[r2SCAN meta-GGA] SrAgBi(110) (F4̄3m, No. 216), 7.5 Å thin film: mean NN distance = 2.972 Å, film thickness t from the outermost nuclear positions = 6.307 Å, shortest nearest-neighbor distance = 2.754 Å
[HSE06 hybrid DFT] Nb2MnPd (P4/mmm), Pt substituting for Pd, 1 in 8: ΔE_sub = -0.62 eV
[DFT-LDA] CuAl2AsSe2 (I-4m2), Sb substituting for Se, 1 in 10: total magnetization of the cell = 0.941 μB, maximum atom-resolved spin moment = 0.337 μB
[r2SCAN meta-GGA] CuGePSe (R3m), neutral Ge vacancy, 28-atom cell: electronic density of states near the Fermi level (within about 0.4 eV) = 0.381 states/eV per atom
[HSE06 hybrid DFT] CsVCl₆(110) (F4̄3m, No. 216), 10.6 Å thin film: ionization potential (IP) = 7.95 eV
[rev-vdW-DF2] W₂Mo₄C₅Si (P3m1, No. 156), antimony replacing silicon, 1 out of 4 (remark: doubtful: it includes the strain energy of another functional's geometry): ΔE_sub = 3.01 eV
[r2SCAN+SOC] Ag₄Al₃(100) (Immm, No. 71), 6.1 Å thin film (remark: doubtful: it includes the strain energy of another functional's geometry): surface formation energy = 1.05 J/m²
[rMS-RPBEl] LiZrRhPb(110) (F4̄3m, No. 216), 11.5 Å thin film: E_vac − EF = 3.00 eV
[rVV10] YInI₆ (C2, No. 5): electron effective mass m* = 1.09 mₑ
[GGA-PBEsol] PdCuSn₄ (Fmmm, No. 69), cadmium replacing copper, 1 out of 4: electronic density of states near the Fermi level (within about 0.4 eV) = 0.415 states/eV per atom
[r2SCAN meta-GGA] Nb₆Ag₃Hg (Amm2, No. 38): bulk modulus B0 = 150 GPa
[r2SCAN+rVV10] ordered In₀.₁₂₅Ga₀.₇₅Al₀.₁₂₅Sb (P1, No. 1), neutral vacancy on the antimony sublattice (site 7 of 8), 32-atom cell, chemical potentials of the pure elements (remark: doubtful: it includes the strain energy of another functional's geometry): formation energy = 3.33 eV